DFT results

Formula, Symmetry, Case, Functional, Remark, Result
gaseous Co(OH)2, -, name: dihydroxocobalt, ωB97X-D3(BJ), -, charge on the Co atom from Hirshfeld population analysis (HPA) 0.51 e; Hirshfeld partial charge of each hydroxide ligand -0.26 e; Hirshfeld N_α − N_β for the Co atom 2.68; Hirshfeld spin population ρ_s of each hydroxo group 0.16
pair of neutral Ca and Sb atoms in vacuum, -, "lowest state found, impact parameter b = 0, vs. E_cm", scalar-relativistic LDA, not checked against measurements, apsis of the collision at 1 eV 2.084 angstrom; apsis of the collision at 3 eV 1.946 angstrom; apsis of the collision at 10 eV 1.707 angstrom; apsis of the collision at 30 eV 1.439 angstrom; apsis of the collision at 100 eV 1.133 angstrom; apsis of the collision at 300 eV 0.851 angstrom
AlH3(N(CH3)3) adsorbed on Al-terminated RuAl(100) precovered with 16.7 O per nm², -, 1.07 nm² cell, RPBE//rev-vdW-DF2, the same calculation in rev-vdW-DF2 missed its lab check on clean surfaces; the surface itself rearranges; the layer rearranges into a lower form than its reference; an adsorbed state may be short-lived; it may split as it lands; the layer has a lower arrangement that the search missed; it binds differently on the clean surface, adsorption energy penalty vs. the clean surface (positive = weaker binding) 1.42 eV
gas-phase dissociation AlMe(vinyl)⁻ → Al(vinyl)⁻ + CH3, -, -, ωB97M-V//ωB97X-D3(BJ), not checked against measurements, fragmentation energy at 0 K 2.83 eV
gaseous Zr(iPr)(OMe)3⁻, -, "doublet, anion of: isopropyltrimethoxozirconium", ωB97X-D3(BJ), the ion is at best metastable, maximum O-Zr-O angle 158 °
the gas-phase dissociation Ru(PhEt)(C4H6)⁻ → Ru(C4H6)⁻ + PhEt, -, "PhEt: ethylbenzene, ligand: butadiene", ωB97M-V//ωB97X-D3(BJ), not checked against measurements; the ion is at best metastable, fragmentation energy at 0 K 2.20 eV
gas-phase DEA reaction GaF2(NH2) + e⁻ → GaF(NH2)⁻ + F, -, -, ωB97M-V//ωB97X-D3(BJ), not checked against measurements, thermochemical threshold at 0 K 3.27 eV
Al2O3 on Al0.25Ga0.75N(0001), -, "N vacancy (charge +1; 1.5 Å into the Al0.25Ga0.75N from the interface at the Ga face (0001) of Al0.25Ga0.75N; nearest its centre are O at 0.1 Å, Al at 1.9 Å and Ga at 2.0 Å) in a stack", PBEsol on HSE06 geometries, atoms' shifts narrowly missed their lab check; one small model of the interface; the glass has partly ordered; includes a wider rearrangement of the stack; atoms move off their sites, initial-state shift in the 1s binding energy of one oxygen atom caused by the defect centered 0.1 Å away 1.10 eV; initial-state shift in the 2p binding energy of one aluminum atom caused by the defect centered 1.9 Å away 0.51 eV; initial-state contribution to the defect-induced Ga 2p binding-energy shift ΔE_B of an individual atom 2.0 Å from the defect center (algebraically lower of 2 distinct shifts at that distance) 0.35 eV; initial-state contribution to the defect-induced Ga 2p binding-energy shift ΔE_B of an individual atom 2.0 Å from the defect center (algebraically higher of 2 distinct shifts at that distance) 0.42 eV; initial-state shift in the 2p binding energy of one gallium atom caused by the defect centered 2.3 Å away 0.13 eV; initial-state shift in the 1s binding energy of one oxygen atom caused by the defect centered 2.9 Å away 0.30 eV
NiPd2Te2, Ibam, "after r2SCAN structural relaxation, unit cell with c < a < b", DFT (PBEsol), -, "ρ₀λ product along a (constant mean free path approximation) 17.5 ×10⁻¹⁶ Ω m²; ρ₀λ product along b (constant mean free path approximation) 16.4 ×10⁻¹⁶ Ω m²; product of bulk resistivity and electron mean free path for current along c, with constant mean free path 18.3 ×10⁻¹⁶ Ω m²; ρ×λ figure of merit (constant mean free path, from the isotropic average of the conductivity tensor) 17.3 ×10⁻¹⁶ Ω m²"
densified a-SiO2 with one extra Cu atom, -, "charge 0 e, most stable site in each amorphous cell, cell-averaged", DFT (r2SCAN), this method missed its lab check; the glass is a bond-switching model, nearest-neighbor distance of Cu 1.81 angstrom
cubic InP, F-43m, B on the P site, hybrid DFT (HSE06), -, full width at half maximum of the emission band at 300 K for electron capture at charge -1 0.26 eV
gas-phase reaction Ta(iPr)F4 → TaF4 + iPr, -, -, a collision-limit estimate on r2SCAN-D4//PBE0-D3(BJ), not checked against measurements, "maximum possible log10 k∞ at 200 °C, k∞ in s⁻¹ -7.7; maximum possible log10 k∞ at 300 °C, k∞ in s⁻¹ -3.0; maximum possible log10 k∞ at 400 °C, k∞ in s⁻¹ 0.3"
gas-phase reaction SnCl3(OSiMe3) → SnCl3 + OSiMe3, -, -, CCSD(T)//PBE0-D3(BJ), not checked against measurements, bond dissociation enthalpy at 298 K 392.3 kJ mol⁻¹
GaH2 + rearranged NiPr2⁺ + 2e⁻ channel in the electron ionization of gas-phase GaH2(NiPr2), -, -, B2GP-PLYP-D3(BJ)//ωB97X-D3(BJ), not checked against measurements, thermochemical threshold at 0 K 8.54 eV
romarchite (SnO), -, Na in an interstitial position, hybrid DFT (HSE06), a lower state may be missing; this method missed its lab check, maximum stable charge state 1 e; lowest charge state that is stable 0.00 e
the reaction MoO2(C2H5)F* → MoO2(C2H4)F* + H* on Mo(110), -, -, r2SCAN+rVV10//rev-vdW-DF2, the same calculation in rev-vdW-DF2 missed its lab check, activation energy from the adsorbed reactant 0.41 eV